PtPdSi (P3m1), +3% [1-100]/[0001] shear strain
functional: DFT (PBEsol)
density of states within about 0.2 eV of the Fermi level: 0.281 states/eV per atom